{"formula": "monoclinic Al7N8Sc", "sg": "Cm", "case": "ruthenium replacing scandium (Ru_Sc), ordered phase of the alloy", "xc": "DD-RSH-CAM", "distance from the Ru atom to its nearest neighbour, N (charge +3) [Å]": 1.84, "displacement of the Ru atom from the lattice site (charge +3) [Å]": 0.01, "distance from the Ru atom to its nearest neighbour, N (charge +2) [Å]": 1.86, "displacement of the Ru atom from the lattice site (charge +2) [Å]": 0.06, "distance from the Ru atom to its nearest neighbour, N (charge +1) [Å]": 1.92, "displacement of the Ru atom from the lattice site (charge +1) [Å]": 0.06}
{"formula": "monoclinic Al7InN8", "sg": "Cm", "case": "ruthenium replacing aluminum (Ru_Al), ordered compound, not a random alloy, Wyckoff site 4b, 4 × N at d_avg = 1.90 Å", "xc": "DFT-r2SCAN", "distance from the Ru atom to its nearest neighbour, N (charge +3) [Å]": 1.88, "displacement of the Ru atom from the lattice site (charge +3) [Å]": 0.08, "distance from the Ru atom to its nearest neighbour, N (charge +2) [Å]": 1.90, "displacement of the Ru atom from the lattice site (charge +2) [Å]": 0.11, "distance from the Ru atom to its nearest neighbour, N (charge +1) [Å]": 1.97, "displacement of the Ru atom from the lattice site (charge +1) [Å]": 0.14}
{"formula": "orthorhombic N5Ta3", "case": "ruthenium interstitial defect (Ru_i)", "xc": "DFT-r2SCAN", "distance from the Ru atom to its nearest neighbour, N (charge +6) [Å]": 2.07, "distance from the Ru atom to its nearest neighbour, N (charge +5) [Å]": 2.11, "distance from the Ru atom to its nearest neighbour, N (charge +4) [Å]": 2.13, "distance from the Ru atom to its nearest neighbour, N (charge +2) [Å]": 2.09, "distance from the Ru atom to its nearest neighbour, N (charge +1) [Å]": 2.15, "distance from the Ru atom to its nearest neighbour, N (charge 0) [Å]": 2.15}
{"formula": "zinc blende BN", "case": "ruthenium replacing boron (Ru_B)", "xc": "DFT-r2SCAN", "distance from the Ru atom to its nearest neighbour, N (charge +2) [Å]": 1.80, "displacement of the Ru atom from the lattice site (charge +2) [Å]": 0.03, "distance from the Ru atom to its nearest neighbour, N (charge 0) [Å]": 1.86, "displacement of the Ru atom from the lattice site (charge 0) [Å]": 0.11, "distance from the Ru atom to its nearest neighbour, N (charge -1) [Å]": 1.88, "displacement of the Ru atom from the lattice site (charge -1) [Å]": 0.06}
{"formula": "monoclinic Al7BN8", "sg": "Cm", "case": "ruthenium replacing boron (Ru_B), ordered phase of the alloy", "xc": "DFT-HSE06", "distance from the Ru atom to its nearest neighbour, N (charge +2) [Å]": 1.86, "displacement of the Ru atom from the lattice site (charge +2) [Å]": 0.23, "distance from the Ru atom to its nearest neighbour, N (charge +1) [Å]": 1.94, "displacement of the Ru atom from the lattice site (charge +1) [Å]": 0.27, "distance from the Ru atom to its nearest neighbour, N (charge 0) [Å]": 2.03, "displacement of the Ru atom from the lattice site (charge 0) [Å]": 0.33}